Computed values

hexagonal scandium monosulphide in P63/mmc | r²SCAN | ΔEf -2.12 eV per atom; vs experimental value: ScS (NaCl type, Fm-3m): formation enthalpy -413 kJ/mol (298 K)
CaCr3O4 in Pm-3n | r2SCAN+U | volume 11.4 Å³ per atom
CaDy3CrMn3B16 in Pm | r²SCAN | density 6.54 g/cm^3 | ΔE vs. competing phases 12 meV atom⁻¹
tetragonal Ba2NbO4 in I4/mmm | r2SCAN, from the optical spectrum | Drude plasma energy ħω_p 2.77 eV